DFT results

Within ωB97M-V//r²SCAN+rVV10, the reaction Zr* + 4 F* + 4 Hacac(g) → Zr vacancy + Zr(acac)4(g) + 4 HF(g) at a top Zr atom (originally bonded to 6 F; already out on the surface, 6.4 Å from its lattice site) on fluorinated monoclinic ZrO2(-111), with 18.0 F per nm² (in a rebuilt form of the surface, 1.33 nm² cell) (remark: r2SCAN+rVV10 missed its lab check on which materials etch; the surface has many rebuilt forms, and lower ones may exist; the surface is metastable, as it has a lower form) is found to have a ΔE_rxn per atom removed (overall reaction) of 2.27 eV.
Within HSE06-D3(BJ)//r²SCAN+rVV10, the reaction Ga* + 3 F* + 3 SiBr4(g) → GaBr3(g) + 3 SiFBr3(g) at the added Ga atom (originally bonded to 6 F) on GaF3(01-12) with one added GaF3 unit (2.01 nm² supercell) (remark: r2SCAN+rVV10 missed its lab check on which materials etch) is found to have a ΔE_rxn per atom removed (overall reaction) of -0.54 eV.
Within HSE06-D3(BJ)//r²SCAN+rVV10, the reaction La* + 3 Cl* + iPrOH(g) → La vacancy + LaCl2(OiPr)(g) + HCl(g) at a top La atom (originally bonded to 8 Cl) on LaCl3(10-10) (1.96 nm² supercell) (remark: r2SCAN+rVV10 missed its lab check on which materials etch) is found to have a ΔE_rxn per atom removed (overall reaction) of 5.52 eV.
Within r²SCAN+rVV10, the reaction Ca* + 2 F* + 2 CH3OH(g) → Ca vacancy + Ca(OCH3)2(g) + 2 HF(g) at a top Ca atom (originally bonded to 7 F) on CaF2(111) (1.52 nm² supercell) (remark: this method missed its lab check on which materials etch) is found to have a ΔE_rxn per atom removed (overall reaction) of 7.88 eV.